Simulation summary

With r²SCAN+D3(BJ), we obtain for cubic MgScCu<sub>2</sub> (Fm-3m) a density of states within about 0.2 eV of the Fermi level of 0.591 states/eV per atom and a mean Fermi velocity of 5.588 10⁵ m/s. Calculations on trigonal Ag<sub>3</sub>ZnAl<sub>6</sub>(10-10) surface (P-3m1) (film 5.1 angstroms in thickness) with DFT (r2SCAN) yield a density of states within about 0.2 eV of the Fermi level of 0.322 states/eV per atom. With DFT (PBEsol), we obtain for the (11-20) surface of Ta4GaAlC2 (P-6m2) (7.7 Å film) a density of states within about 0.2 eV of the Fermi level of 0.641 states/eV per atom. With MS-PBEl, we obtain for PtSi (I4/mcm) a density of states within about 0.2 eV of the Fermi level of 0.176 states/eV per atom. Calculations on orthorhombic SrCo<sub>2</sub>Ga<sub>5</sub>(100) surface (Immm) (film 4.0 angstroms in thickness) with r²SCAN+rVV10 yield a density of states within about 0.2 eV of the Fermi level of 0.490 states/eV per atom. Calculations on the (110) surface of Ti3WRu2 (P4/mmm) (8.7 Å film) with hybrid DFT (HSE06) yield a density of states within about 0.2 eV of the Fermi level of 0.698 states/eV per atom. With HSE12s, we obtain for a thin (001)-oriented layer of CoNi<sub>2</sub>Al<sub>2</sub> (~7 Å thick, indexed on the ordered crystal's axes, outermost Ni replaced by Pt) a density of states within about 0.2 eV of the Fermi level of 0.229 states/eV per atom. Calculations on tetragonal Ta<sub>4</sub>Ir(100) surface (I4/m) (film 10.7 angstroms in thickness) with BEEF-vdW yield a density of states within about 0.2 eV of the Fermi level of 0.947 states/eV per atom. With r²SCAN+SOC, we obtain for tetragonal Hf<sub>2</sub>ZnIn(110) surface (P4/mmm) (film 4.3 angstroms in thickness) a density of states within about 0.2 eV of the Fermi level of 1.541 states/eV per atom. With DFT (PBEsol), we obtain for tetragonal HfTi<sub>4</sub>N<sub>5</sub>(110) surface (I4/mmm) (film 4.3 angstroms in thickness) (remark: doubtful) a density of states within about 0.2 eV of the Fermi level of 0.523 states/eV per atom. With DFT (r2SCAN), we obtain for tetragonal LaY<sub>4</sub>Au<sub>5</sub> (P4/mmm) a density of states within about 0.2 eV of the Fermi level of 0.611 states/eV per atom. With HSEsol, we obtain for tetragonal Ag<sub>5</sub>Al<sub>2</sub>(110) surface (I4/mmm) (film 4.3 angstroms in thickness) (remark: doubtful) a density of states within about 0.2 eV of the Fermi level of 0.408 states/eV per atom. With DFT (PBEsol), we obtain for CaPdAgZn (R3m) a density of states within about 0.2 eV of the Fermi level of 0.378 states/eV per atom, a mean Fermi velocity of 8.320 10⁵ m/s, a shear modulus (Hill average) of 25.55 GPa, a Young's modulus (Hill average) of 66.34 GPa, an elastic constant C11 of 126.6 GPa and an elastic constant C12 of 59.55 GPa. Calculations on the (110) surface of La5Zn4Al (P4/mmm) (10.4 Å film) with DFT (r2SCAN) yield a density of states within about 0.2 eV of the Fermi level of 0.899 states/eV per atom. Calculations on hexagonal ZrRhAs (P-62m) with DFT (r2SCAN) yield a density of states within about 0.2 eV of the Fermi level of 0.410 states/eV per atom, a shear modulus (Hill average) of 61.99 GPa, a Young's modulus (Hill average) of 167.0 GPa, an elastic constant C11 of 240.9 GPa, an elastic constant C12 of 154.9 GPa and an elastic constant C13 of 144.5 GPa. Calculations on the (110) surface of TiNi2Sn (Fm-3m) (8.5 Å film) with HSE12s+SOC (remark: doubtful) yield a density of states within about 0.2 eV of the Fermi level of 0.550 states/eV per atom.